Calculated properties

The ligand transfer F* + TiCl4 → Cl* + TiFCl3, which hands Cl to a top Zr atom (originally bonded to 5 F and 3 O) on fluorinated (-111) surface of monoclinic ZrO2 with 18.0 F atoms per nm² (surface unit cell of 1.33 nm²) was studied in transition-state theory on HSE06-D3(BJ)//r2SCAN+rVV10 (remark: r2SCAN+rVV10 missed its lab check on barriers; a higher saddle may lie on the way; a lower path may exist; the products lie above the transition state; the starting site has a lower form; the surface is metastable, as it has a lower form), where its base-10 logarithm of the forward rate per unoccupied site in s⁻¹, from the gas at 1 Torr, 150 °C equals 2.5, its base-10 logarithm of the forward rate per unoccupied site in s⁻¹, from the gas at 1 Torr, 250 °C equals 2.1, its base-10 logarithm of the forward rate per unoccupied site in s⁻¹, from the gas at 1 Torr, 350 °C equals 1.8, its log10 of the surface reaction rate constant in s⁻¹ at 150 °C, from the adsorbed state equals 3.2, its log10 of the surface reaction rate constant in s⁻¹ at 250 °C, from the adsorbed state equals 5.2 and its log10 of the surface reaction rate constant in s⁻¹ at 350 °C, from the adsorbed state equals 6.5.